Simulation summary

Task: estimate the RPBE result for the nickel orthoborate kotoite(011) surface.
Answer: adsorption energy of O by RPBE 2.89 eV, adsorption energy of Cl by RPBE 0.33 eV and adsorption energy of O less that of Cl by RPBE 2.56 eV